* SrSm2O4 (space group Fd-3m): the study of doping limits (r2SCAN, against HSE06's band edges) depth of the n-type pinning level below the bottom of the conduction band 0.21 eV, lowest Fermi level attainable by p-type doping, referenced to the VBM 1.46 eV
* Sc3TaN4 (space group P63/mmc): r2SCAN+rVV10 V/N 10.9 Å³ per atom